[WC] rhombohedral LiYNCl [R3m, No. 160]: mean electron mass = 0.69 electron masses
[GGA-PBE] orthorhombic HfO₂ [Pca2₁, No. 29], (001) biaxial strain, ε_∥ = +1.5%, ε_⊥ = 0: mean electron mass = 1.94 electron masses
[PBE+D4] Ba2H3NO6 [P-62m], +2% uniaxial strain along [0001]: mean electron mass = 4.09 electron masses
[GGA-PBEsol] monoclinic Ga₃Al₂BN₆ [Cm, No. 8]: mean electron mass = 0.28 electron masses
[GGA-PBEsol] Ba3SrTa2O9 [P63/mmc], -2.4% biaxial strain in the (10-10) plane: mean electron mass = 1.15 electron masses
[r²SCAN] SrPbTi2O6 [Pmm2], +1.5% shear strain between [001] and [100] (remark: doubtful): mean electron mass = 0.76 electron masses
[r²SCAN] Na2SiBrI5 [I4mm]: mean electron mass = 0.35 electron masses
[SCAN] NaTlZn2F6 [Pmm2], at 2.5 GPa: mean electron mass = 0.59 electron masses
[optB88-vdW] monoclinic ordered Cd₀.₅Zn₀.₅Te [Cm, No. 8], (001)-plane biaxial strain: +3%: mean electron mass = 0.06 electron masses
[PBE+D3(BJ)] orthorhombic SbSeI [Pnma, No. 62]: mean electron mass = 0.26 electron masses
[GGA-PBEsol] rhombohedral SnSi₆C₇ [R3m, No. 160], uniaxial strain ∥ [0001]: -2.25%: mean electron mass = 0.39 electron masses
[GGA-PBE] trigonal ordered PbS₀.₅Se₀.₅ [P3m1, No. 156]: mean electron mass = 0.31 electron masses
[RPBE] tetragonal HfGeO₄ [P-4m2, No. 115]: mean electron mass = 0.23 electron masses
[SCAN] BiSbS₃, nanosheet, both in-plane lattice constants changed by +1.5%: mean electron mass = 0.16 electron masses
[GLLB-SC] monoclinic LiAgP₂S₆ [C2, No. 5], (010)-plane biaxial strain: -1%: mean electron mass = 2.00 electron masses
[LDA] marcasite RuP₂, uniaxial strain ∥ [100]: +2%: mean electron mass = 0.60 electron masses
[TPSS] R-phase BiFeO₃, (0001)-plane biaxial strain: +1.5%: mean electron mass = 5.13 electron masses
[GGA-PBEsol] monoclinic ordered LiTa₀.₅Nb₀.₅O₃ [C2, No. 5], +1% strain along the [001] axis, no transverse cell relaxation: mean electron mass = 1.93 electron masses
[LDA] orthorhombic ordered Hf₀.₂₅Zr₀.₇₅O₂ [C222, No. 21], (100) biaxial strain, ε_∥ = +3%, ε_⊥ = 0: mean electron mass = 0.65 electron masses
[GGA-PBE] NbReS₄, nanosheet, both in-plane lattice constants changed by +0.8% (remark: doubtful: the k-points may have missed a band edge, or a crossing of bands): mean electron mass = 0.83 electron masses
[LDA (VWN)] 1T-HfSe₂: mean electron mass = 0.42 electron masses
[GGA-PBE] tetragonal ZnAl₂Se₄ [I-42m, No. 121]: mean electron mass = 0.18 electron masses
[GGA-PBE] hexagonal Lu₂ZrN₂S₂ [P-6m2, No. 187]: mean electron mass = 0.56 electron masses
[GGA-PBEsol] Hf2TiVO8 [Cm], -2.25% uniaxial strain along [001], other dimensions held (remark: doubtful): mean electron mass = 3.86 electron masses